First-principles data

Compound, Symmetry, Case, Theory, Result
CuAu-I AlAs2In, -, -, HSE06 hybrid DFT, calculated direct gap Eg^dir 1.46 eV; ρ_calc 4.75 g/cm³; signed distance to the hull of all other phases (positive above) 14 meV/atom
N8TaZr7, "Fm-3m, No. 225", -, r2SCAN meta-GGA, ρ_calc 8.16 g/cm³; signed distance to the hull of all other phases (positive above) 59 meV/atom; cohesive energy (E_coh) 7.20 eV/atom; density of states at the Fermi level 0.35 per eV per atom
F9Nb7O12, "R3, No. 146", -, r2SCAN+rVV10, formation energy from the elements -3.14 eV/atom
LaOZn, "R-3m, No. 166", -, r2SCAN meta-GGA, ρ_calc 6.00 g/cm³; signed distance to the hull of all other phases (positive above) 124 meV/atom; cohesive energy (E_coh) 4.84 eV/atom; density of states at the Fermi level 0.30 per eV per atom
Tl2SbTe, Fm-3m, -, r2SCAN meta-GGA, ρ_calc 9.02 g/cm³; signed distance to the hull of all other phases (positive above) 356 meV/atom; cohesive energy (E_coh) 2.16 eV/atom; density of states at the Fermi level 0.63 per eV per atom
S2Sc3Se2, "C2/m, No. 12", -, r2SCAN+rVV10, net magnetic moment μ 0.00 μB/atom
BMg2Rh2, "Immm, No. 71", -, r2SCAN meta-GGA, bulk modulus B 125 GPa
La3S7TiZn, "P63, No. 173", -, r2SCAN meta-GGA, formation energy from the elements -2.04 eV/atom
Ta2NbB2, Cmmm, (311) surface, r2SCAN meta-GGA, surface energy σ 3.36 J m-2
PbPtSe3, "Cmcm, No. 63", -, r2SCAN+rVV10, "cutoff MFP giving half of the total lattice thermal conductivity at 300 K by the BTE with the r2SCAN meta-GGA 14.4 nm; 4-phonon to total scattering rate ratio for heat-carrying modes (phonon BTE, r2SCAN, 300 K) 10.5 %"
LiTiZn2, Fm-3m, -, DFT (PBEsol), ρ_calc 5.42 g/cm³; density of states at the Fermi level 0.54 per eV per atom
Al4GaP5, "Cmc21, No. 36", "temperature: 300, grain: 20, mass of: Ga, mass: 27.0", "Boltzmann equation in r2SCAN+rVV10, with Ga's mass set to 27", "average lattice thermal conductivity at 300 K for a grain size of 20 nm (BTE, r2SCAN, atomic mass of one element modified) 11.64 W m-1 K-1"
BF7S, "Pnma, No. 62", element: S, BSE on r2SCAN, energy of the first S K-edge peak below the conduction band minimum (BSE) 7.5 eV; linear dichroism in S K-edge XAS 2.04 Mb
Al7Be4CrO16, "Pm, No. 6", -, r2SCAN+U, ρ_calc 3.83 g/cm³; signed distance to the hull of all other phases (positive above) 1 meV/atom
FeMgO10Ti4, "Amm2, No. 38", -, r2SCAN+U, calculated direct gap Eg^dir 1.50 eV
HfN5Zr5, "C2/m, No. 12", -, r2SCAN meta-GGA, calculated VBM–CBM gap 0.00 eV